Calculated properties

α-Al2O3 (R-3c), Zn on Al's site next to Zn on Al's site, in its lowest form at each charge; HSE (remark: the spin is unsure; the supercell may bias an open shell's anisotropy; not checked against measurements); slope of the formation energy with tensile biaxial strain in the (001) plane (charge +1, Fermi level at the valence band top): -155 meV/%; slope of the formation energy with tensile strain under uniaxial stress along [100] (charge +1, Fermi level at the valence band top, minimum over orientations): -71 meV/%; slope of the formation energy with tensile strain under uniaxial stress along [100] (charge +1, Fermi level at the valence band top, maximum over orientations): -44 meV/%